Crystal & System & Functional & Remark & Core-level Hf 4f7/2 binding-energy shift (relative to the substrate's own line) [eV] & Initial-state part of the Hf 4f7/2 shift (relative to the substrate's own line) [eV] & Final-state (screening) part of the Hf 4f7/2 shift (relative to the substrate's own line) [eV] \\
\hline
F-terminated m-HfO$_{2}$($\bar{1}$11) (18.3 F nm⁻²) & surface Hf atom (bonded to 4 F and 4 O; 2.2 Å below the adsorbate-free surface's top heavy atom) beside intact adsorbed HNMe2, coverage = 0.76/nm2 & r2SCAN ΔSCF on r2SCAN+rVV10 geometries & its lab check passed, but had no case like this; the surface is metastable, as it has a lower form; a bond of the surface opens; less sure for a transition metal in a compound & 0.97 & 0.64 & 0.33 \\